{"formula": "baddeleyite-type hafnium(IV) oxide", "case": "Lu_Hf-Li_i associate, charge +1, spin 1/2, about C1 symmetry, nucleus: Lu with 7 O at 2.18 to 2.31 Å and 1 Li at 2.60 Å, part of the defect, 2.31 Å from the atom with the most spin", "xc": "HSE", "remark": "the isotropic part lacks core polarization", "smallest in absolute value of the three ¹⁷⁵Lu principal hyperfine couplings [MHz]": -27.3, "principal ¹⁷⁵Lu hyperfine value (middle in size) [MHz]": -28.4, "principal ¹⁷⁵Lu hyperfine value (largest in size) [MHz]": -29.1}